DFT results

## a-InGaZnO4 (low density, 4.75 g/cc), O atom (bonded to 1 In, 1 Ga and 1 Zn; 3.42 Å from the defect) at interstitial H (charge -1; as H on metal; nearest metals Zn at 1.7 Å, In at 1.9 Å, In at 3.4 Å, Zn at 3.5 Å and Ga at 3.5 Å)
DFT (r2SCAN) results
remark: not checked against measurements; a learned potential made the glass; usually not the lowest form at this charge; includes a lasting rearrangement of the glass; without the cell's charged background, about 0.2 eV higher per unit of positive charge; with the core hole its sign may differ
initial-state ΔBE(O 1s) vs. the O mean in the defect-free film: -0.23 eV
ΔEB(O 1s, initial state) with respect to the same site in the defect-free cell: -0.13 eV